Simulation summary

The etch step (*Si)2SiBr2 + HBr(g) → (*Si)SiBr3 + *SiH (HBr breaking the Si-Si back bond; once the site has reacted with 1 HBr) on Si(100)(2×1) with two H atoms per dimer (one on each Si) (lateral cell size: 1.18 nm²) was studied in r2SCAN+rVV10 (remark: not checked against measurements), where its E_ads of the reactant (negative if bound) equals -0.17 eV and its reaction energy from separated reactants to product equals -0.58 eV.
The ligand transfer F* + SiCl2(CH3)2 → Cl* + SiFCl(CH3)2, which hands Cl to a top Si atom (originally bonded to 3 O and 1 F) on crystalline SiO2 in the α-cristobalite form, (101) face, with 4.9 F atoms/nm² (in-plane supercell area: 1.63 nm2) was studied in ωB97M-V//r2SCAN+rVV10 (remark: not checked against measurements), where its reactant adsorption energy before reaction (negative means binding) equals -0.43 eV, its reaction energy from the separated reactants to the separated products equals 0.05 eV, its reaction energy to the adsorbed products, referenced to the separated reactants, excluding desorption equals -0.28 eV and its product desorption energy equals 0.33 eV.
Within r2SCAN+rVV10, the reaction BH3(g) → BH2* + H* (dissociative adsorption) at the two atoms of one dimer (bare Ge and bare Ge) on clean Si(001)-2×1 (2.36 nm² cell) (remark: not checked against measurements) is found to have a reactant adsorption energy (negative if bound) of -1.52 eV and a reaction energy relative to the separated reactants of -1.54 eV.
Within HSE06-D3(BJ)//r2SCAN+rVV10, the reaction H(g) + Cl* → HCl(g) (abstraction by a radical) at a surface Si atom on otherwise H-covered (11-20) surface of 4H-SiC (H on an adjacent C, 1.07 nm² surface cell) (remark: not checked against measurements) is found to have a reactant adsorption energy (negative if bound) of -0.02 eV, a reaction energy from separated reactants to separated products of 0.40 eV, a reaction energy to the adsorbed product state, referenced to the separated reactants, before desorption of 0.21 eV and a desorption energy of the gaseous product of 0.19 eV.
Within rev-vdW-DF2//r2SCAN+rVV10, the reaction N-H* + Sn(NMe2)4 → N-Sn(NMe2)3* + HNMe2 (first ligand exchange) on β-Si3N4(0001) terminated with 6.0 NH2 and 6.0 NH groups per nm² (1.50 nm² simulation cell) (remark: not checked against measurements) is found to have a reactant adsorption energy (negative if bound) of -0.79 eV, a reaction energy from separated reactants to separated products of -0.50 eV, an E_rxn at the most stable site found (separated products vs. separated reactants) of -0.58 eV and a reaction energy to the adsorbed product state, referenced to the separated reactants, before desorption of -0.09 eV.
The reaction Si3H8(g) + H* → SiH3* + Si2H6(g) (exchange with a surface group; the two bonds swap partners) at a surface Ge atom on H-covered Ge(110) (1.36 nm² cell) was studied in RPBE//r2SCAN+rVV10 (remark: not checked against measurements), where its reactant adsorption energy (negative if bound) equals 0.23 eV, its reaction energy from separated reactants to separated products equals -0.04 eV, its reaction energy to the adsorbed product state, referenced to the separated reactants, before desorption equals 0.14 eV and its desorption energy of the gaseous product equals -0.19 eV.